Simulation summary

r²SCAN+D3(BJ)-ATM+SOC run on SrMg2In9 [P4/mmm], neutral Sr_In (site 3 of 4), 24-atom cell finished: near-Fermi-level density of states (DOS, window half-width ≈ 0.4 eV) = 0.405 states/eV per atom
PBEsol run on ordered Zr0.5Ti0.5AsTe [Imm2], neutral Zr_Ti, 30-atom cell finished: near-Fermi-level density of states (DOS, window half-width ≈ 0.4 eV) = 0.203 states/eV per atom
r2SCAN run on Ti2Rh [I4/mmm], Na_Rh, 1 in 9 finished: near-Fermi-level density of states (DOS, window half-width ≈ 0.4 eV) = 0.626 states/eV per atom
r²SCAN+rVV10 run on V8Rh [I4/mmm], Ti_V (next to 8 V), 1 in 24 finished: near-Fermi-level density of states (DOS, window half-width ≈ 0.4 eV) = 1.115 states/eV per atom
HSE06 run on TaW4MoN6 [P3m1], neutral V_W (site 3 of 4), 48-atom cell finished: near-Fermi-level density of states (DOS, window half-width ≈ 0.4 eV) = 0.458 states/eV per atom
r2SCAN run on RhCu8 [I4/mmm] finished: near-Fermi-level density of states (DOS, window half-width ≈ 0.4 eV) = 0.443 states/eV per atom
HSE06 run on NiAl4 [I4/mmm] (remark: doubtful) finished: near-Fermi-level density of states (DOS, window half-width ≈ 0.4 eV) = 0.317 states/eV per atom
HSE06 run on Ti2RhGa3 [P63/mmc], Si substituting for Ga (11-fold site), 1 in 18 finished: near-Fermi-level density of states (DOS, window half-width ≈ 0.4 eV) = 0.384 states/eV per atom
r2SCAN run on Ir2RhAl3 [P4/mmm], neutral Al-on-Ir antisite, 24-atom cell finished: near-Fermi-level density of states (DOS, window half-width ≈ 0.4 eV) = 0.310 states/eV per atom
TPSS run on TaNb6C2N5 [P-6m2], Pb_Nb (site 1 of 3), 16.7% Pb finished: near-Fermi-level density of states (DOS, window half-width ≈ 0.4 eV) = 0.394 states/eV per atom
r²SCAN+SOC run on MgYPt2P2 [P63/mmc], Lu substituting for Y, 1 in 6 finished: near-Fermi-level density of states (DOS, window half-width ≈ 0.4 eV) = 0.329 states/eV per atom
LDA run on BaCoGa6 [P4/mmm] finished: near-Fermi-level density of states (DOS, window half-width ≈ 0.4 eV) = 0.515 states/eV per atom